DFT results

- HCO* decomposition into CH* and O* on iridium (111) precovered with 5.8 CH nm⁻², surface cell area 1.03 nm²: r2SCAN+rVV10//rev-vdW-DF2 (remark: the same calculation in rev-vdW-DF2 missed its lab check on clean surfaces' barriers; the barrier may be too high, as the path starts above the reactants' lowest state) activation energy from the adsorbed reactant 1.95 eV, reverse barrier height, E_b,rev, from products at infinite separation on the surface 1.70 eV, ΔΔE_TS (covered − clean, each vs. gas phase) 0.79 eV
- gas-phase ligand-exchange reaction SiHCl3 + BCl3 → SiCl4 + BHCl2: ωB97M-V//ωB97X-D3(BJ) (remark: not checked against measurements) ΔH‡ (298 K, singlet path, vs. separated reactants) 116.1 kJ/mol
- amorphous InGaZnO4 (cooled at 3 K/ps), O atom (bonded to 1 In, 1 Ga and 1 Zn; 3.06 Å from the defect) at an O vacancy (charge +2; the missing O was bonded to 3 In; nearest metals In at 2.2 Å, In at 2.3 Å, In at 2.4 Å, Zn at 2.8 Å and Ga at 3.4 Å): r2SCAN (remark: such values missed their lab check; a learned potential made the glass; includes a lasting rearrangement of the glass) oxygen-17 quadrupolar coupling C_Q 3.94 MHz, EFG asymmetry parameter η 0.77
- adsorbate-free m-WO3(001), ligand transfer O* + SOCl2 → O-SOCl* + Cl*, which hands Cl to a top W atom (originally bonded to 5 O), 1.08 nm² surface cell: ωB97M-V//r2SCAN+rVV10 (remark: not checked against measurements) adsorption energy before reaction (negative if bound) -0.98 eV, minimum ΔE_rxn over the sites sampled (separated reactants → product) -1.09 eV
- the product complex of the gas-phase reaction Si(CH3)2(N(CH3)2)2 + Si(OH)(NH2)3 → Si(CH3)2(N(CH3)2)(OSi(NH2)3) + HN(CH3)2, singlet; second reactant: a molecular model of a silanol on nitride; surface modeled: silicon nitride: PW6B95-D3(BJ)//ωB97X-D3(BJ) (remark: not checked against measurements) 298 K enthalpy referenced to the isolated reactants -95.8 kJ/mol
- isolated neutral Ir–Bi diatomic system, spin-polarized (unrestricted), lowest state found: scalar-relativistic LDA (remark: unlike r2SCAN's) net unpaired electron count at an internuclear distance of 0.5 Å 2, net unpaired electron count at an internuclear distance of 2.4 Å 0.00
- θ-CuAl2 with Cl substituted on Al sites at the (101)[010] symmetric tilt grain boundary, one segregated atom for every 0.92 nm² of boundary: PBEsol (remark: not checked against measurements; a lower structure of the clean boundary exists) change in ideal work of separation per segregant atom, Rice-Wang thermodynamic model, segregant remaining at its as-fractured site (negative if embrittling) -1.09 eV
- aqueous conversion of [Hf(HO2)(OH)3(H2O)2] (distorted pentagonal bipyramidal, singlet, ligand bound by 1 O and 1 OH, protonated at coordinated O) to [Hf(O2)(OH)2(H2O)3] (pentagonal bipyramidal, singlet, ligand bound by 2 O), balanced by liquid water; ligand, in any protonation state: peroxide: PBE0-D3(BJ)/SMD//B3LYP-D4 with no outer waters (remark: not checked against measurements) standard-state Gibbs free energy change (25 °C) -5.7 kJ/mol
- the gas-phase ion-pair formation e⁻ + Al(C5Me5)Me → Al(C5Me5)⁺ + CH3⁻ + e⁻: r2SCAN-D4//ωB97X-D3(BJ) (remark: not checked against measurements) minimum energy thermochemically required for the reaction at 0 K 8.08 eV
- gaseous TaF5, name: tantalum pentafluoride: B2GP-PLYP-D3(BJ)//ωB97X-D3(BJ) (remark: not checked against measurements) IE_v 15.41 eV, adiabatic ionization potential 13.38 eV, vertical electron affinity 0.27 eV, EA_adiab 1.10 eV, vertical detachment energy of the anion 2.46 eV
- H-terminated Si(111) (one H per surface Si) after addition of 1.7 HF per nm², recoil ejection of SiHF2 from the surface, SiHF2 with 1 Si-Si bond to the surface given a translational kick straight out along the normal, its Si starting 0.65 Å under the highest atom, in a 1.15 nm² cell at 0 K: r2SCAN molecular dynamics (remark: this method missed its lab check on differences between elements' cohesive energies; the threshold for a recoil of one of its atoms alone could be quite different) min. recoil energy required for ejection 4.28 eV, recoil threshold energy normalised by the frozen-atom removal energy 1.44
- amorphous HfO2 on amorphous InGaZnO4, Hf atom (bonded to 7 O at 2.08 to 2.30 Å; 0.1 Å into the amorphous HfO2 from the interface) in a stack: PBEsol ΔSCF on HSE06 geometries (remark: atoms' shifts narrowly missed their lab check; one small model of the interface; the frozen core made Hf's shifts 21% too large in test molecules) core-level shift (CLS) of Hf 4f from its mean binding energy at interior sites of the amorphous HfO2 -0.02 eV, initial-state component of the hafnium 4f chemical shift from the mean peak position inside the amorphous HfO2 -0.02 eV, final-state part of the Hf 4f CLS (vs. a-HfO2 interior mean) 0.00 eV
- Zn on the Al sublattice at the Σ5 (210)[001] symmetric tilt GB of Cu3Au-type Al3Sc, most open Al substitutional site, solute coverage 1/1.12 nm⁻²: r2SCAN (remark: not checked against measurements) energy of the segregated solute minus that of the solute on a substitutional site in bulk Al3Sc -0.28 eV
- alpha-Al2O3 (space group R-3c), Fe at an interstitial site: r2SCAN QTAIM charge of the Fe atom with the defect in the +4 charge state 1.68 e, QTAIM charge of the Fe atom with the defect in the +3 charge state 1.43 e, QTAIM charge of the Fe atom with the defect in the +2 charge state 1.03 e, QTAIM charge of the Fe atom with the defect in the +1 charge state 0.65 e, QTAIM charge of the Fe atom with the defect in the 0 charge state 0.04 e, QTAIM charge of the Fe atom with the defect in the -2 charge state -1.19 e
- antipolar Pbca-HfO2 with 3.12% of the host cations replaced by calcium and 1.56% of the oxygen sites left vacant to compensate, ε_xx = ε_yy = -3% referred to the polar phase's (001) plane, this phase's own lowest-energy orientation, one SQS realization, Hf31CaO63: r2SCAN+rVV10 (remark: not checked against measurements) total energy relative to the ferroelectric orthorhombic (Pca2_1) film -93.2 meV per formula unit
- an extra Al atom in amorphous SiBCN with 8% H, mean over cells' lowest sites: PBEsol on r2SCAN geometries (remark: not checked against measurements; the glass is a bond-switching model; the guest binds to a flaw of the glass in some cells; this method may prefer other sites; a charge between them is left out, as it didn't stay on the guest; inside a band) trap level E_t − E_v (3+/1+) -0.20 eV
- amorphous HfO2 surface with an OH density of 6.7 nm⁻², reaction O-[C3H9Si]* + Hf(NMe2)4 → O-Hf(NMe2)3* + [C3H9Si]NMe2 (Hf(NMe2)4 = tetrakis(dimethylamido)hafnium) at a full inhibitor layer of chlorotrimethylsilane (bound by SiMe3Cl + H* → SiC3H9* + HCl; 2.5 per nm²), less one molecule per cell,, cell footprint 1.19 nm², gas pressure set to 10 Pa: transition-state theory on optB88-vdW//r2SCAN+rVV10 (remark: not checked against measurements; from a constrained structure, not a true saddle; one patch of a glass that a learned potential made; other bonds change too; with estimated vibrations) log k (base 10, k in s⁻¹) for the surface reaction from the adsorbed state at 250 °C -2.8
- adsorbed AlH(Me-amd) on the mixed Al/Rh-terminated RhAl(110) surface, Me-amd: N,N'-dimethylacetamidinate: rev-vdW-DF2 d(C–C) in the adsorbate 1.49 Å, d(Al–H) in the adsorbate 1.99 Å
- R3m phase of InGaZnO4 with silicon impurities occupying 4% of the indium lattice sites (4.9×10²⁰ per cm³), crystalline, Ga and Zn in distinct layers, ordered neutral dopants, lattice constants fixed at pristine r2SCAN values, SOC neglected: r2SCAN (remark: the same calculation in HSE06 missed its lab check) Drude effective mass in the c direction of the dopant-free host with the same number of electrons in rigid bands 0.355 mₑ, Drude effective mass transverse to the c axis of the dopant-free host with the same number of electrons in rigid bands 0.354 mₑ
- amorphous In-Zn mixed oxide with a molar In-to-Zn ratio of 1:5, O atom (bonded to 4 Zn; 3.41 Å from the defect) at an O vacancy holding two H (charge +2; as one H on metal and a hydroxyl; the missing O was bonded to 3 In; nearest metals In at 2.1 Å, In at 2.2 Å, In at 2.9 Å, Zn at 3.5 Å and In at 3.6 Å): LAK on r2SCAN geometries (remark: such values missed their lab check; a learned potential made the glass) oxygen-17 quadrupolar coupling C_Q -1.21 MHz
- gaseous TaCl(NH2), name: amidochlorotantalum: ωB97M-V//ωB97X-D3(BJ) (remark: not checked against measurements; a ground state's spin is unsure) vertical detachment energy of the anion 1.29 eV
- cubic AlAs (space group F-43m), interstitial lithium atom at a (110)-oriented antiphase boundary, after shear displacement parallel to the boundary plane, starting from the ideal structure, defect charge q = +1: HSE06 on r2SCAN geometries (remark: not checked against measurements) segregation energy at the lowest-energy site in the fault (negative = bound) 0.078 eV, segregation energy at the lowest-energy site near the fault (negative = bound) -0.015 eV
- adsorbate-free Cu(111) surface, ordered monolayer of the thiol C8H18S (R-SH → RS* + ½ H2, R = octyl), 5.21 × 10¹⁴ molecules/cm², 2 per cell: rev-vdW-DF2 (remark: this kind of calculation missed its lab check; without the metal adatoms that real thiolates bind; such changes were mostly too negative) Φ_coated − Φ_uncoated -1.40 eV
- elementary step Mo(NH2)Cl3* → Mo(NH)Cl3* + H* on β-Mo2N(001) (Mo/N termination): rev-vdW-DF2 (remark: this method missed its lab check) activation energy from the adsorbed reactant 1.25 eV
- reaction of Ti(N(CH3)2)2Cl2* with AlH2* to give Ti(N(CH3)2)2Cl* and AlH2Cl* on Al-terminated γ-TiAl(110): optB88-vdW//rev-vdW-DF2 (remark: the same calculation in rev-vdW-DF2 missed its lab check) activation energy relative to the separately adsorbed reactants 0.55 eV
- TiN(111) covered by a complete O layer continuing the N sublattice, with H on one third of the O atoms, butanethiol adsorbed, cell footprint 0.93 nm², gas pressure set to 10 Pa: transition-state theory on r2SCAN+rVV10 (remark: not checked against measurements) lg θ_eq for molecular adsorption at 250 °C, with no reactions considered -5.9
- isolated neutral Ca–Hg diatomic system, head-on impact, CM-frame energies, lowest electronic state obtained: scalar-relativistic ωB97M-V (remark: not checked against measurements) internuclear separation at closest approach for E = 1000 eV 0.638 Å, internuclear separation at closest approach for E = 3000 eV 0.4499 Å
- the reaction CH2C(C)O* → CH2CO* + C* on Pt(111): r2SCAN+rVV10//rev-vdW-DF2 (remark: not checked against measurements) reaction energy for separately adsorbed reactants and products -0.52 eV
- amorphous Si3N4 with 4.3×10¹⁴ cm⁻² NH2 and 4.3×10¹⁴ cm⁻² NH, reaction [C2H3O2]* + HfCp(NMe2)3 → NMe2* + [C2H3O2]Hf(C5H5)(NMe2)2 (HfCp(NMe2)3 = (cyclopentadienyl)tris(dimethylamido)hafnium) at a full inhibitor layer of acetic acid (bound by AcOH + NH2* → C2H3O2* + NH3; 4.3 per nm²), cell footprint 1.16 nm², gas pressure set to 10 Pa: transition-state theory on rev-vdW-DF2//r2SCAN+rVV10 (remark: not checked against measurements; a higher saddle may lie on the way; its edge-sharing tetrahedra may be unusually reactive; one patch of a glass that a learned potential made; the slab has a lower form; with estimated vibrations) log₁₀ of the net reaction rate per surface site (s⁻¹) at 150 °C, side reactions ignored -37.6, log₁₀ of the net reaction rate per surface site (s⁻¹) at 250 °C, side reactions ignored -31.2, log₁₀ of the net reaction rate per surface site (s⁻¹) at 350 °C, side reactions ignored -26.9
- hexagonal GaAuHf (space group P-6m2), relaxed using the r2SCAN functional: LAK + Boltzmann transport with a constant mean free path (remark: not checked against measurements) [ρ(B) − ρ(0)]/ρ(0) (orbital, B ⊥ J, mean of three axes, Bλ = 100 T nm) 0.80 %, [ρ(B) − ρ(0)]/ρ(0) (orbital, B ⊥ J, mean of three axes, Bλ = 1000 T nm) 43 %, orbital Δρ_∥/ρ_0 averaged over three axes at Bℓ = 100 T·nm 0.32 %, orbital Δρ_∥/ρ_0 averaged over three axes at Bℓ = 1000 T·nm 12 %
- the aqueous reaction H2O2 + Sc(OH)2(OSc(OH)2(H2O))(H2O) → Sc(OH)2(OOH)(H2O) + Sc(OH)3(H2O), undissociated molecules at 1 mol/L in pure water, no explicit solvent: DLPNO-CCSD(T)/CBS//B3LYP-D4 plus ωB97M-V/SMD solvation (remark: checked against only a few measurements) ΔG_rxn at 25 °C 21.9 kJ/mol
- gas-phase reaction H2O + SiH(NH2)3 → H2 + Si(OH)(NH2)3, second reactant: a molecular model of a hydride on nitride; surface modeled: silicon nitride: ωB97X-D3(BJ) first reactant's reacting H–O bond length 0.96 Å, H-O Mayer BO (reacting bond, reactant 1) 1.00, second reactant's reacting Si–H bond length 1.49 Å, Mayer bond order (MBO) of the reactive Si–H bond in the second reactant 0.95, Hirshfeld atomic charge q(Si) in the second reactant 0.42 e